Computed values

Fe in Im-3m, N trapped at a vacancy, ferromagnetic
functional: RPBE
remark: not checked against measurements
log₁₀(N$_{vac}$/N$_{host}$) for a trapped N fraction of 0.5 at T = 100 °C: -9.8
log₁₀(N$_{vac}$/N$_{host}$) for a trapped N fraction of 0.5 at T = 400 °C: -5.5
log₁₀(N$_{vac}$/N$_{host}$) for a trapped N fraction of 0.5 at T = 800 °C: -3.6

Al$_{3}$Ru$_{2}$ in I4/mmm, N bound to the Al vacancy, minimum-energy site among the crystallographically distinct Al positions
functional: r2SCAN+rVV10 on rescaled r2SCAN geometries
remark: not checked against measurements
log₁₀(N$_{vac}$/N$_{host}$) for a trapped N fraction of 0.5 at T = 100 °C: -10.4
log₁₀(N$_{vac}$/N$_{host}$) for a trapped N fraction of 0.5 at T = 400 °C: -6.1
log₁₀(N$_{vac}$/N$_{host}$) for a trapped N fraction of 0.5 at T = 800 °C: -4.0

TiAl3 in I4/mmm, N trapped at a vacancy of Ti
functional: DFT-r2SCAN
remark: not checked against measurements
log₁₀(N$_{vac}$/N$_{host}$) for a trapped N fraction of 0.5 at T = 100 °C: -3.2
log₁₀(N$_{vac}$/N$_{host}$) for a trapped N fraction of 0.5 at T = 400 °C: -2.2
log₁₀(N$_{vac}$/N$_{host}$) for a trapped N fraction of 0.5 at T = 800 °C: -1.7

CuAl2 in I4/mcm, N trapped at a vacancy of Cu
functional: DFT-r2SCAN
remark: not checked against measurements
log₁₀(N$_{vac}$/N$_{host}$) for a trapped N fraction of 0.5 at T = 100 °C: -4.5
log₁₀(N$_{vac}$/N$_{host}$) for a trapped N fraction of 0.5 at T = 400 °C: -3.0
log₁₀(N$_{vac}$/N$_{host}$) for a trapped N fraction of 0.5 at T = 800 °C: -2.3

tungsten (W) in Im$\bar{3}$m, N bound to a monovacancy
functional: DFT-r2SCAN
remark: not checked against measurements
log₁₀(N$_{vac}$/N$_{host}$) for a trapped N fraction of 0.5 at T = 100 °C: -35.6
log₁₀(N$_{vac}$/N$_{host}$) for a trapped N fraction of 0.5 at T = 400 °C: -19.8
log₁₀(N$_{vac}$/N$_{host}$) for a trapped N fraction of 0.5 at T = 800 °C: -12.5

OsAl in Pm-3m, N trapped at a vacancy of Os
functional: RPBE on rescaled r2SCAN geometries
remark: not checked against measurements
log₁₀(N$_{vac}$/N$_{host}$) for a trapped N fraction of 0.5 at T = 100 °C: -10.0
log₁₀(N$_{vac}$/N$_{host}$) for a trapped N fraction of 0.5 at T = 400 °C: -6.0
log₁₀(N$_{vac}$/N$_{host}$) for a trapped N fraction of 0.5 at T = 800 °C: -4.1

titanium monosilicide (TiSi) in Pnma, N bound to the Si vacancy
functional: PBEsol on rescaled r2SCAN geometries
remark: not checked against measurements
log₁₀(N$_{vac}$/N$_{host}$) for a trapped N fraction of 0.5 at T = 100 °C: -33.8
log₁₀(N$_{vac}$/N$_{host}$) for a trapped N fraction of 0.5 at T = 400 °C: -18.8
log₁₀(N$_{vac}$/N$_{host}$) for a trapped N fraction of 0.5 at T = 800 °C: -11.8

rhodium aluminide (RhAl) in Pm$\bar{3}$m, N bound to the Rh vacancy
functional: r2SCAN+rVV10 on rescaled r2SCAN geometries
remark: not checked against measurements
log₁₀(N$_{vac}$/N$_{host}$) for a trapped N fraction of 0.5 at T = 100 °C: -33.4
log₁₀(N$_{vac}$/N$_{host}$) for a trapped N fraction of 0.5 at T = 400 °C: -18.6
log₁₀(N$_{vac}$/N$_{host}$) for a trapped N fraction of 0.5 at T = 800 °C: -11.7

rhodium metal (Rh) in Fm$\bar{3}$m, N bound to a monovacancy
functional: DFT-r2SCAN
remark: not checked against measurements
log₁₀(N$_{vac}$/N$_{host}$) for a trapped N fraction of 0.5 at T = 100 °C: -12.8
log₁₀(N$_{vac}$/N$_{host}$) for a trapped N fraction of 0.5 at T = 400 °C: -7.4
log₁₀(N$_{vac}$/N$_{host}$) for a trapped N fraction of 0.5 at T = 800 °C: -4.9

platinum (Pt) in Fm$\bar{3}$m, N bound to a monovacancy
functional: r2SCAN+rVV10 on rescaled r2SCAN geometries
remark: not checked against measurements; run without spin, though r2SCAN would give the crystal moments; a site further from the vacancy may bind it more
log₁₀(N$_{vac}$/N$_{host}$) for a trapped N fraction of 0.5 at T = 100 °C: -2.6
log₁₀(N$_{vac}$/N$_{host}$) for a trapped N fraction of 0.5 at T = 400 °C: -2.0
log₁₀(N$_{vac}$/N$_{host}$) for a trapped N fraction of 0.5 at T = 800 °C: -1.6

scandium trialuminide (Al$_{3}$Sc) in Pm$\bar{3}$m, N bound to the Al vacancy
functional: PBEsol on rescaled r2SCAN geometries
remark: not checked against measurements
log₁₀(N$_{vac}$/N$_{host}$) for a trapped N fraction of 0.5 at T = 100 °C: -8.9
log₁₀(N$_{vac}$/N$_{host}$) for a trapped N fraction of 0.5 at T = 400 °C: -5.2
log₁₀(N$_{vac}$/N$_{host}$) for a trapped N fraction of 0.5 at T = 800 °C: -3.5

titanium aluminide (TiAl) in P4/mmm, N bound to the Ti vacancy
functional: RPBE on rescaled r2SCAN geometries
remark: not checked against measurements; run without spin, though r2SCAN would give the crystal moments; a site further from the vacancy may bind it more
log₁₀(N$_{vac}$/N$_{host}$) for a trapped N fraction of 0.5 at T = 100 °C: -1.2
log₁₀(N$_{vac}$/N$_{host}$) for a trapped N fraction of 0.5 at T = 400 °C: -1.1
log₁₀(N$_{vac}$/N$_{host}$) for a trapped N fraction of 0.5 at T = 800 °C: -1.1

iridium monosilicide (IrSi) in Pnma, N bound to the Ir vacancy
functional: RPBE on rescaled r2SCAN geometries
remark: not checked against measurements
log₁₀(N$_{vac}$/N$_{host}$) for a trapped N fraction of 0.5 at T = 100 °C: -22.2
log₁₀(N$_{vac}$/N$_{host}$) for a trapped N fraction of 0.5 at T = 400 °C: -12.5
log₁₀(N$_{vac}$/N$_{host}$) for a trapped N fraction of 0.5 at T = 800 °C: -8.0

purple gold (AuAl$_{2}$) in Fm$\bar{3}$m, N bound to the Au vacancy
functional: RPBE on rescaled r2SCAN geometries
remark: not checked against measurements
log₁₀(N$_{vac}$/N$_{host}$) for a trapped N fraction of 0.5 at T = 100 °C: -27.4
log₁₀(N$_{vac}$/N$_{host}$) for a trapped N fraction of 0.5 at T = 400 °C: -15.2
log₁₀(N$_{vac}$/N$_{host}$) for a trapped N fraction of 0.5 at T = 800 °C: -9.5

titanium disilicide (TiSi$_{2}$) in Fddd, N bound to the Si vacancy
functional: RPBE on rescaled r2SCAN geometries
remark: not checked against measurements
log₁₀(N$_{vac}$/N$_{host}$) for a trapped N fraction of 0.5 at T = 100 °C: -16.0
log₁₀(N$_{vac}$/N$_{host}$) for a trapped N fraction of 0.5 at T = 400 °C: -9.2
log₁₀(N$_{vac}$/N$_{host}$) for a trapped N fraction of 0.5 at T = 800 °C: -6.0

AlIr in Pm$\bar{3}$m, N bound to the Al vacancy
functional: DFT-r2SCAN
remark: not checked against measurements; the real crystal is probably full of vacancies, unlike this ideal one
log₁₀(N$_{vac}$/N$_{host}$) for a trapped N fraction of 0.5 at T = 100 °C: -2.5
log₁₀(N$_{vac}$/N$_{host}$) for a trapped N fraction of 0.5 at T = 400 °C: -1.5
log₁₀(N$_{vac}$/N$_{host}$) for a trapped N fraction of 0.5 at T = 800 °C: -1.0